According to RPBE ΔSCF on r²SCAN+rVV10 geometries, a surface Mo atom (bonded to 10 Mo, and to C of the adsorbate; 0.1 Å above the adsorbate-free surface's top heavy atom) beside intact adsorbed CF3 on clean Mo(110) (areal coverage of 0.89 per square nanometer) (remark: its lab check passed, but had no case like this) has a core-level Mo 3d5/2 binding energy (from the Fermi level, calibrated to one measured line) of 227.63 eV and a core-level Mo 3d5/2 binding-energy shift (relative to the substrate's own line) of -0.27 eV.